First-principles data

Compound	Space group	Case	Functional	Remark	Result
Nb3MoN2	P3m1	-	MS1	-	E_f -0.59 eV/atom
Cs2NaVI6	P-3m1	applied [1-100]–[0001] shear of +4.5%	MS2	doubtful: the cells may be in different spin or electronic states, so their differences needn't come from the stated change	maximum site-projected spin moment 1.819 μB
Co6Cu2FeNi	Amm2	-	EAM (force field)	-	wavenumber of the lowest-lying optical phonon at the Brillouin zone centre (negative if imaginary) 60.45 cm⁻¹
ordered Hg0.375Mg0.625S0.875Se0.125	P3m1	-	PET-MAD-S 1.6 (machine-learned potential)	-	Voigt–Reuss–Hill shear modulus 17.24 GPa; Young's modulus E in the Hill approximation 46.83 GPa; elastic stiffness coefficient c11 78.46 GPa; elastic stiffness coefficient c12 47.14 GPa; elastic stiffness coefficient c13 37.69 GPa; elastic stiffness coefficient c33 93.10 GPa